[PET-OMat-S (machine-learned potential)] NaK2Cl3 (P-3m1, no. 164), neutral potassium-site vacancy, relative to the pure elements, supercell of 24 atoms: E_f = 4.43 eV
[revPBE] SnSi5C6 (Cm, no. 8), neutral carbon-site vacancy (site 1 of 6), relative to the pure elements, supercell of 36 atoms (remark: doubtful: it includes the strain energy of another functional's geometry): E_f = 1.22 eV